DFT results

r²SCAN run on Mg0.25Pd0.75F2 [P4_2/mnm, #136], configurationally random alloy finished: formation enthalpy = -2.0 eV/atom
r²SCAN run on tetragonal Co2MgSi (001) surface [P4/mmm, #123], terminated by a half-occupied layer of Mg over Co finished: atom-projected moment m of the Co atoms closest to the surface = 0.60 μB
HSE06 run on Ge (germanium), W_{i} diffusion, net charge 0 (remark: At the highest saddle the closed shell isn't the lowest electronic state; If the spin changes on the way, to 2 unpaired electrons, the barrier in r2SCAN in the smaller cell could be as low as 0.76 eV; If the spin changes on the way, to 4 unpaired electrons, the barrier in r2SCAN in the smaller cell could be as low as 0.84 eV) finished: migration barrier in all three dimensions = 1.38 eV
r²SCAN run on Ca2Zn3Si [Fmmm], (001) surface, ending in half a plane of Ca over 2 Zn finished: work function Φ = 3.0 eV
r2SCAN with HSE06 band edges run on Hf2N2Se [P63/mmc], Al on Hf's site, in the growth that favours it most finished: formation energy (charge 0, Fermi level at VBM) = 2.71 eV, formation energy (charge -1, Fermi level at VBM) = 2.72 eV
HSE06 run on YAG (Y3Al5O12) [Ia-3d], Cr on Al's site, site 16a at 0 0 0 finished: (+2/+1) defect level above the top of the valence band = 0.19 eV, (+2/+1) defect level below the bottom of the conduction band = 6.12 eV, (+1/0) defect level above the top of the valence band = 1.63 eV, (+1/0) defect level below the bottom of the conduction band = 4.67 eV, (0/-1) defect level above the top of the valence band = 5.77 eV, (0/-1) defect level below the bottom of the conduction band = 0.53 eV
r²SCAN run on orthorhombic U2O2Cl5 [Cmmm, #65] finished: magnetization = 0.14 T, spin polarization P at the Fermi energy = 100 %
r²SCAN run on monoclinic Ti2PbO6 (001) surface [C2/m, #12], terminated by O over Pb, from the bulk band edges finished: VBM depth below vacuum = 7.3 eV
r²SCAN run on orthorhombic ZnNi3La3 [Cmcm, #63], dilute Mn impurity (remark: it replaces Zn) finished: enthalpy of solution at saturation = 0.32 eV, solute-induced volume change = 2.4 Å³ per solute atom, magnetic moment of the solute atom = 3.8 μB
HSE06 run on Hf0.486Zr0.514S2 [P-3m1, #164], configurationally random alloy finished: energy of the lowest conduction band at M above the valence-band top = 1.87 eV, conduction band edge near k = (0, 0.29, 0.26) relative to the VBM = 2.08 eV
DD-RSH-CAM run on ZnInGaO4 [R3m], Gd on In's site finished: ZPL position for electron capture by a center of charge +1 = 3.41 eV, relaxation energy E_rel (electron capture, initial charge +1) = 1.24 eV, average phonon energy ⟨ħω⟩ for electron trapping at a defect of charge +1 = 42 meV, lower-bound Huang-Rhys factor for capture of an electron by the defect with charge +1 = 29.1, classical electron capture barrier ΔE_b (initial charge +1) = 0.95 eV, peak photon energy emitted if electron capture by the +1 charge state is radiative = 2.17 eV
r²SCAN run on Sr3Pd3Zn [Cmcm], (001) surface, ending in Sr over Pd and, on the other side, ending in SrPd over Sr finished: surface energy averaged over both terminations = 0.72 J/m2, mean direction-averaged surface stress (tensile positive) = 0.9 N/m
r2SCAN+U run on monoclinic VSiO3 (010) surface [C2/c, #15], terminated by VO2 over VSi2O2 finished: change in distance of the outermost V atoms from the slab midplane on relaxation = -0.17 Å, change in distance of the outermost O atoms from the slab midplane on relaxation = -0.02 Å
r²SCAN run on trigonal Tl4V2O7 (thallium pyrovanadate) [P-3m1, #164], (10-10)-oriented surface, terminated by 2 Tl over O, from the bulk band edges finished: CBM depth below vacuum = 3.1 eV
r²SCAN run on Sc2GeS [R-3m], (10-14) surface, ending in Sc2GeS over Sc2GeS finished: change in distance of the outermost Sc atoms from the slab midplane on relaxation = -0.12 Å, change in distance of the outermost S atoms from the slab midplane on relaxation = 0.00 Å, change in distance of the outermost Ge atoms from the slab midplane on relaxation = 0.20 Å
HSE06 run on tetragonal Sr4SbAsO [I4mm, #107], substitutional Se impurity at the As site (SeAs) finished: (+1/0) defect level above the top of the valence band = 1.73 eV, (+1/0) defect level below the bottom of the conduction band = 0.01 eV